Computed values

DFT-PBEsol gives the band of the bend of OH bonded to Si (mixed with the Si-O stretch of OH bonded to Si; one mode per cell) at the reacting site before the step O-Hf(OMe)3* → O-HfH(OMe)2* + H2C=O (earlier: Hf(OMe)4 monomer binds at O-H and loses OMe as MeOH) on hydroxylated α-cristobalite SiO₂(101) (single silanols, 4.9 OH/nm²) (1.6 nm² cell) (remark: not checked against measurements) an infrared intensity (per cell, field normal to the surface) of 2.6 km/mol.